Simulation summary

## amorphous AlOF, reaction Al* + 3 F* + Hhfac(g) → Al vacancy + AlF2(hfac)(g) + HF(g) at a top Al atom (originally bonded to 4 F and 2 O), in a rebuilt form of the surface, 1.39 nm² cell
RPBE//r2SCAN+rVV10 results
remark: r2SCAN+rVV10 missed its lab check on which materials etch; one site of one small amorphous model
overall reaction energy per atom removed: 2.39 eV

## H-covered 4H-SiC(0001) with bilayer steps, reaction SiCl2(g) + H* → SiHCl2* (insertion in a surface bond) at a surface C atom at a step's edge, 2.62 nm² cell
transition-state theory on r2SCAN+rVV10 results
remark: not checked against measurements
log10 of the rate of crossing the barrier in s⁻¹ (from the gas at 1 Torr, per free site, 1100 °C): -3.9
log10 of the rate of crossing the barrier in s⁻¹ (from the gas at 1 Torr, per free site, 1350 °C): -2.9
log10 of the rate of crossing the barrier in s⁻¹ (from the gas at 1 Torr, per free site, 1600 °C): -2.1
log10 of the rate constant of crossing the barrier in s⁻¹ (from the adsorbed state, 1100 °C): 5.1

## interstitial carbon at an asymmetric grain boundary in bcc molybdenum (Σ23, 40.5°, (5 -14 3)∥(-5 -13 6)), MLIP stability rank 78/82 (rank 1 most stable), solute coverage 0.66 atoms/nm²
DFT (r2SCAN) results
remark: not checked against measurements
segregation energy from its most stable site in bulk Mo (negative if bound): -0.16 eV

## gas-phase dissociative ionization e⁻ + styrene → Ph⁺ + C2H3 + 2 e⁻
PBE0-D3(BJ)//ωB97X-D3(BJ) results
thermochemical threshold energy at 0 K: 13.10 eV

## gaseous Zn(NHtBu)2, name: bis(tert-butylamido)zinc
binary-encounter-Bethe (BEB) theory on Hartree-Fock orbitals with an ωB97M-V threshold results
remark: not checked against measurements
total electron-impact ionization cross section at 50 eV: 26.2 Å²
total electron-impact ionization cross section at 70 eV: 28.1 Å²
total electron-impact ionization cross section at 100 eV: 27.7 Å²
total electron-impact ionization cross section at 200 eV: 22.5 Å²
total electron-impact ionization cross section at 500 eV: 13.6 Å²
total electron-impact ionization cross section at 1000 eV: 8.37 Å²

## gas-phase ion-pair formation e⁻ + AlMe2(OCH2CF3) → AlMe2⁺ + OCH2CF3⁻ + e⁻
r2SCAN-D4//ωB97X-D3(BJ) results
remark: not checked against measurements
thermochemical threshold energy at 0 K: 8.82 eV

## EtI adsorbed on bare Cu(111), adsorbed without dissociation, 1.14/nm²
r2SCAN+rVV10 results
deformation energy of the surface: 0.03 eV
deformation energy of the adsorbate: 0.02 eV
interaction energy of the deformed adsorbate and surface: -0.90 eV
nonlocal dispersion term of the adsorption energy: -0.40 eV

## amorphous SiO<sub>2</sub> surface with an OH density of 4.1 nm⁻², reaction Ru(PhEt)(Et-chd) → Ru(PhEt)* + Et-chd (Ru(PhEt)(Et-chd) = (1-ethyl-1,4-cyclohexadiene)(ethylbenzene)ruthenium) at a full inhibitor layer of trimethoxy(propyl)silane (bound by Si(nPr)(OMe)3 + H* → SiC5H13O2* + CH4O; 2.8 per nm²), surface cell area 1.45 nm²
HSE06-D3(BJ)//r2SCAN+rVV10 results
remark: not checked against measurements; from a constrained structure, not a true saddle; one patch of a glass that a learned potential made; the slab has a lower form
transition-state energy (relative to the separated reactants): 5.51 eV
shift of the transition-state energy by the inhibitor (inhibited less uninhibited surface, each at its best site): 5.15 eV

## gas-phase reaction AlEt3(CO) → AlEt3 + CO
a collision-limit estimate on ωB97M-V//PBE0-D3(BJ) results
remark: not checked against measurements; at the collision or kT/h limit
log10 of an upper bound on the high-pressure rate constant in s⁻¹ (200 °C): 13.0

## O on N's site in a stack of orthorhombic Hf0.5Zr0.5O2 between TiN(111) electrodes with 5.6 more O per nm², in the electrode, 3.5 Å from interface 1, coordinated by 6 Ti, 6.3×10¹³ cm⁻²
hybrid DFT (HSE06) results
remark: one site in one model; run without spin
Bader charge of the O atom: -1.48 e

## clean Si0.5Ge0.5(001)-2×1, band of the rock of AsH2 bonded to Si (one mode per cell) at the reacting site after the step AsH3(g) → AsH2* + H* (at the two atoms of one dimer (bare Si and bare Si)), 2.5 nm² surface cell
r2SCAN+rVV10 results
remark: the product may have lower forms
harmonic wavenumber: 631 cm-1
harmonic wavenumber with D in place of H: 464 cm-1

## Y- and F-doped o-ZrO<sub>2</sub> (Pca2₁), Y on 3.12% of cation sites and F on 1.56% of anion sites, zero stress, single Zr<sub>31</sub>YO<sub>63</sub>F SQS cell, homogeneous polarization switching with polar and spacer layers interchanged
HSE06 on r2SCAN+rVV10 geometries results
calculated band gap (at the transition state): 5.78 eV

## the reaction H2* + F* → HF* + H* on Al-terminated Al3Ta(110)
RPBE//rev-vdW-DF2 results
activation barrier from the separately adsorbed reactants: 1.46 eV

## amorphous indium gallium zinc oxide with an atomic ratio of In:Ga:Zn = 1:3:2, H atom (neighbours Ga at 1.53 Å (which has 3 O); nearest O at 2.53 and 2.70 Å) at an O vacancy holding one H (charge -1; as H on metal; the missing O was bonded to 3 Ga; nearest metals Ga at 1.6 Å, Ga at 1.8 Å, Ga at 2.1 Å, Ga at 3.4 Å and Ga at 3.6 Å)
DFT (r2SCAN) results
remark: such values missed their lab check, which had only other elements; a learned potential made the glass; metals trap two of the electrons, and in HSE06 such forms are almost never as stable as charge +1
quadrupole coupling C_Q of ²H: 0.084 MHz
field-gradient asymmetry η: 0.02

## amorphous InGaZnO4 of low density (4.75 g/cm³), O atom (bonded to 2 In and 2 Ga; 3.16 Å from the defect) at interstitial H (charge -1; as H on metal; nearest metals Ga at 1.6 Å, In at 2.6 Å, Zn at 2.7 Å, In at 3.4 Å and Ga at 3.6 Å)
DFT (r2SCAN) results
remark: not checked against measurements; a learned potential made the glass; usually not the lowest form at this charge; without the cell's charged background, about 0.2 eV higher per unit of positive charge; with the core hole its sign may differ
initial-state O 1s binding-energy shift (relative to its element's mean in the defect-free film): -0.14 eV
initial-state O 1s binding-energy shift (relative to the same atom without the defect): -0.54 eV

## gallium(III) nitride (GaN), B–As complex (BGa–AsN), charge-state-specific ground-state geometry
DFT (r2SCAN) results
remark: not checked against measurements
relaxation volume (charge +2, Fermi level at the valence band top): 8.4 Å³
relaxation volume (charge +2, Fermi level at the conduction band bottom): 19.8 Å³
slope of the formation energy with tensile biaxial strain in the (001) plane (charge +2, Fermi level at the valence band top): -177 meV/%
slope of the formation energy with tensile strain under uniaxial stress along [100] (charge +2, Fermi level at the valence band top, minimum over orientations): -143 meV/%
slope of the formation energy with tensile strain under uniaxial stress along [100] (charge +2, Fermi level at the valence band top, maximum over orientations): 12 meV/%